Simulation summary

PBEsol on HSE06 geometries predicts that Ta on Zr's site next to interstitial O in monoclinic ZrO2 [P21/c] (charge 0, spin 1/2, about C1 symmetry, nucleus: O with 3 Zr at 2.04 to 2.18 Å, 2.56 Å from the atom with the most spin) (remark: this charge is never the stable one) has a Fermi contact hyperfine coupling a_iso of ¹⁷O of -5.79 MHz, an electron–nuclear dipolar coupling constant T for ¹⁷O (A∥ = A_iso + 2T) of -6.31 MHz, an oxygen-17 quadrupole coupling constant (QCC) of -0.67 MHz and a Voronoi spin population of the atom of 0.039 electrons.
DD-PBE0 on HSE06 geometries predicts that Ca on Al's site next to Hf on Al's site in alpha-Al2O3 [R-3c] (charge +2, spin 1, about C1 symmetry, nucleus: O with 3 Al at 1.87 to 1.94 Å, 1 O at 2.13 Å and 1 Ca at 2.14 Å, 5.83 Å from the atom with the most spin) has a Fermi contact hyperfine coupling a_iso of ¹⁷O of -37.4 MHz, an electron–nuclear dipolar coupling constant T for ¹⁷O (A∥ = A_iso + 2T) of -37.6 MHz, an oxygen-17 quadrupole coupling constant (QCC) of -7.23 MHz and a Voronoi spin population of the atom of 0.449 electrons.
r2SCAN on HSE06 geometries predicts that a tungsten–yttrium defect pair (W_{Hf}–Y_{Hf}) in monoclinic HfO2 (charge 0, spin 1/2, about C1 symmetry, nucleus: O with 1 W at 2.11 Å and 3 Hf at 2.17 to 2.27 Å, 2.11 Å from the atom with the most spin) (remark: in a test radical the isotropic part was over 25% off the all-electron value) has a Fermi contact hyperfine coupling a_iso of ¹⁷O of -4.84 MHz and an electron–nuclear dipolar coupling constant T for ¹⁷O (A∥ = A_iso + 2T) of -4.90 MHz.
DD-PBE0 on HSE06 geometries predicts that a carbon–fluorine defect pair (C_{O}–F_{O}) in HfZrO4 [Pc] (polar orthorhombic phase, Hf and Zr in alternate (001) planes, charge -2, spin 1/2, on the O site with 1 Hf and 2 Zr at a mean 2.11 Å and the O site with 2 Hf and 2 Zr at a mean 2.19 Å, about C1 symmetry, nucleus: O with 2 Hf at 2.13 to 2.18 Å and 2 Zr at 2.14 to 2.18 Å, 2.18 Å from the atom with the most spin) has a Fermi contact hyperfine coupling a_iso of ¹⁷O of -2.00 MHz, an electron–nuclear dipolar coupling constant T for ¹⁷O (A∥ = A_iso + 2T) of -6.67 MHz, an oxygen-17 quadrupole coupling constant (QCC) of -0.83 MHz and a Voronoi spin population of the atom of 0.082 electrons.